Formula  Space group  System  Functional  Exfoliation energy in HSE06 without a dispersion term [meV/Å²]
rhombohedral Sb₂Te₃  R-3m  scheme: MBD-FI, parts: layers  the tool for HSE06 with many-body dispersion  -0.4